Calculated properties

## rhombohedral LaAlO3 (R-3c), interstitial H next to interstitial H, charge +2
DFT-r2SCAN results
O Bader charge averaged over 2 atoms located 3.4 Å from the center of the defect: -1.56 e

## cadmium telluride (F-43m), in tension along [211], other stresses relaxed
HSE06 on r2SCAN geometries results
remark: on a coarse k-mesh that may miss the band edges
Eg at σ_max(r2SCAN): 0.83 eV

## antipolar orthorhombic (Pbca) ZrO2 with La on 6.25% of the cation sites, Sc on 6.25% of the cation sites and compensating vacancies on 3.12% of the O sites, stress-free, one quasi-random Zr28La2Sc2O62 cell
r2SCAN+rVV10 results
effective CN of La: 6.2
mean bond length at La sites: 2.399 Å
effective CN of Zr: 6.6
mean bond length at Zr sites: 2.141 Å
effective CN of Sc: 6.8
mean bond length at Sc sites: 2.166 Å

## originally bare (0001) face of alpha-Al2O3 with 2.9 oxygen atoms removed per square nanometer and 2 Cl put in place of each, 1.37 nm² cell
RPBE//r2SCAN+rVV10 results
remark: a rebuilt layer, which a real surface needn't reach
vacuum potential energy step change from the unmodified surface, relative to the deep-slab potential: 2.05 eV

## pristine Ru(0001) slab, band of the bend of CH bonded to two C, Pt and Ru (the highest in wavenumber of 8 such; one mode per cell) at the reacting site after the step Pt(MeCp)Me3 → C9H15Pt* + H* (Pt(MeCp)Me3 dissociates at a C-H bond of the ring's methyl), 1.0 nm² cell
DFT-PBEsol results
remark: such values missed their lab check in r2SCAN+rVV10; the product may have lower forms
harmonic vibrational frequency: 1347 cm-1

## the reaction HCOOH* → HCOO* + H* on Ir(211) precovered with 1.6 (Cp) per nm², 1.82 nm² cell
optB88-vdW//rev-vdW-DF2 results
remark: the same calculation in rev-vdW-DF2 missed its lab check on clean surfaces' barriers
transition-state energy relative to the adsorbed reactant: 0.14 eV
reverse reaction barrier with respect to separately adsorbed products: 1.34 eV

## OH-terminated anatase TiO2(001) (4.7 terminal OH nm⁻²), N atom (in C11H24HfN3; bonded to H, 2 C and Hf) of reacted HfCp(NMe2)3 (turned into C11H24HfN3 (with H from the slab, on O)), coverage 0.78 per nm²
PBEsol ΔSCF on r2SCAN+rVV10 geometries results
remark: not checked against measurements; the real surface's full reconstruction is left out; other products may be lower
N 1s core-level shift (CLS) vs. N bonded to 2 C and Hf in gas-phase CpHf(NMe2)3, averaged over 3 such atoms: 2.02 eV

## interstitial H in amorphous In-Ga-Zn oxide (In:Ga:Zn = 1:1:4), 156-atom sample no. 1
r2SCAN + transition-state theory results
remark: a learned potential made the glass; the activation energy is too high, to judge by measurements
common logarithm of the pre-exponential diffusion constant D₀ in cm² s⁻¹, charge state +1, 100 to 400 °C: -1.6

## amorphous In-Ga-O with In:Ga = 2:1, O atom (bonded to 3 In at 2.09 to 2.15 Å), defect-free, quenched sample 6
HSE06 on r2SCAN geometries results
remark: such values missed their lab check; a learned potential made the glass
oxygen-17 quadrupolar coupling C_Q: 4.66 MHz

## (0001) surface of β-Si3N4 bearing 6.0 NH2 and 6.0 NH per square nanometer, band of the rock of CH2 bonded to C and Si (mixed with the rock of CH2 bonded to two C; one mode per cell) at the reacting site after the step N-H* + Si(nPr)(OMe)3 → N-Si(nPr)(OMe)2* + MeOH, 1.5 nm² cell
r2SCAN+rVV10 results
remark: not checked against measurements; the product may have lower forms
infrared intensity I⊥ (per cell, field perpendicular to the surface plane): 5.2 km/mol

## wet-etch step in which aqueous HF2⁻ breaks the Si-N bond of the SiCN cluster model SiF3-NHCH3, 3 further explicit waters, etchant at 1 mol/L, associative path
DLPNO-CCSD(T)/CBS//B3LYP-D4 plus ωB97M-V/SMD solvation results
remark: this method missed its lab check; ωB97M-V's Si-N barriers are far below those from measured etch rates
Gibbs free energy barrier at 25 °C (largest rise from the reactants or any preceding minimum): 59.9 kJ mol⁻¹
log10 of the per-bond transition state theory rate in s⁻¹ at 25 °C in 1 M etchant: 2.3

## amorphous Al2O3 sandwiched between TaN(001) electrodes with 4.8 additional O atoms/nm², N atom (bonded to 6 Ta at 2.18 to 2.29 Å; 3.2 Å from the defect's centre; 4.4 Å into the electrode from the electrode's outer plane) at an N vacancy (4.4 Å into the electrode from the electrode's outer plane) in a stack
PBEsol ΔSCF on r2SCAN geometries results
remark: atoms' shifts narrowly missed their lab check; one small model of the interface; the stack has a lower, rebuilt form
N 1s binding energy shift with respect to the same atom without the defect: -0.37 eV
N 1s core-level shift in the initial-state approximation, with respect to the same atom in the absence of the defect: -0.32 eV
final-state contribution to the N 1s core-level shift relative to the same atom without the defect: -0.05 eV

## gaseous ReOBr, name: bromooxorhenium
G0W0@ωB97X-D3(BJ)//ωB97X-D3(BJ) results
remark: not checked against measurements
binding energy of occupied level 1 counted down from the HOMO, degenerate levels counted once: 8.3 eV
binding energy of occupied level 2 counted down from the HOMO, degenerate levels counted once: 9.1 eV
binding energy of occupied level 3 counted down from the HOMO, degenerate levels counted once: 9.4 eV
binding energy of occupied level 4 counted down from the HOMO, degenerate levels counted once: 9.7 eV
binding energy of occupied level 5 counted down from the HOMO, degenerate levels counted once: 11.6 eV
binding energy of occupied level 6 counted down from the HOMO, degenerate levels counted once: 11.6 eV

## monoclinic HfO2 (P21/c), La on Hf's site next to interstitial Cu, charge 0
DFT-r2SCAN results
remark: such values missed their lab check
initial-state ΔEB(O 1s) w.r.t. perfect crystal (one atom at r = 3.2 Å from defect center, higher-valued of 2 site types at this r): 0.62 eV
initial-state O 1s ΔBE referenced to the defect-free host (1 atom, distance to defect center 3.4 Å, algebraic minimum over 2 nonequivalent sites at that distance): -0.18 eV
initial-state ΔEB(O 1s) w.r.t. perfect crystal (one atom at r = 3.4 Å from defect center, higher-valued of 2 site types at this r): 0.07 eV
initial-state ΔBE(O 1s) vs. defect-free crystal (single atom at r = 3.7 Å from defect center): 0.07 eV
initial-state ΔBE(O 1s) vs. defect-free crystal (single atom at r = 3.8 Å from defect center): -0.20 eV
initial-state ΔBE(O 1s) vs. defect-free crystal (single atom at r = 4.2 Å from defect center): -0.23 eV

## Hf–O bond cleavage of the Hf(OH)3–OY(OH)2(H2O) cluster (a doped/mixed HfO2 model) by H2O2 in water, O–O bond retained, 3 further explicit waters, etchant at 1 mol/L, a path on which the metal first binds the new group
PBE0-D3(BJ)/SMD//B3LYP-D4 results
remark: this method missed its lab check; includes the metal's uptake of water; the metal may hold too few waters; forms with a further bridge, which can be much lower, were left out
Gibbs free energy of the product complex relative to the separated reactants at 25 °C: -82.5 kJ mol⁻¹

## SiH2I2 adsorbed on Si-terminated MnP-type RhSi(011) (axes b < a < c) precovered with 12.6 Si per nm², 1.58 nm² cell
RPBE//rev-vdW-DF2 results
remark: the same calculation in rev-vdW-DF2 missed its lab check on clean surfaces; the search may have missed a lower arrangement of the layer
adsorption energy (negative values indicate binding): 0.29 eV